Simulation summary

When Lu on Hf's site next to Ta on Hf's site in monoclinic HfO2 (P21/c) (charge +1, spin 1/2, about C1 symmetry, nucleus: Hf with 7 O at 2.06 to 2.18 Å, 2.16 Å from the atom with the most spin) is calculated with DD-PBE0 on HSE06 geometries, the spin density integrated over the atom's Voronoi cell is -0.013 electrons.
When the point defect Si(i) in 3C-SiC (3C polytype, charge +2, spin 1, about C3v symmetry, nucleus: Si with 4 C at 1.82 to 2.01 Å and 1 Si at 2.38 Å, 2.38 Å from the atom with the most spin, mean of 3 alike) is calculated with r2SCAN on HSE06 geometries (remark: the ground state is unsure; the cell is far too small for this state), the spin density integrated over the atom's Voronoi cell is 0.035 electrons.
We ran r2SCAN on HSE06 geometries on the Au(Si)–Ga(Si) complex in diamond cubic Si (Fd-3m, cubic) (charge 0, spin 1, about C3v symmetry, nucleus: Si with 4 Si at 2.36 to 2.37 Å, 5.82 Å from the atom with the most spin, mean of 3 alike) (remark: the ground state is unsure) and found that its spin density integrated over the atom's Voronoi cell is 0.020 electrons.